Computed values

| formula | symmetry | case | method | lowest optical-branch frequency at the BZ center (negative for an imaginary mode) [cm-1] |
|---|---|---|---|---|
| orthorhombic carbon dioxide | Pbcn | at 4.5 GPa | CHGNet 0.3.0+D3(BJ) (machine-learned potential) | 57.23 |